DFT results

According to HSE06, an Ag dopant on a Ga site in zinc indium gallium oxide (ZnInGaO4) (R3m) (ordered model, neutral) (remark: its small supercell probably lowers the symmetry) has a shortest Ag–O interatomic distance of 1.96 Å, a k_stretch(Ag–O) for the nearest O of 13.2 eV/Å², a distance between Ag and its 2nd closest neighboring O atom of 1.97 Å, an Ag–O stretching force constant for the 2nd nearest O atom of 12.3 eV/Å², an Ag–O distance (3rd to 4th nearest O atoms) of 2.10 Å and an Ag–O bond-stretching force constant k (3rd–4th closest O atoms) of 4.8 eV/Å².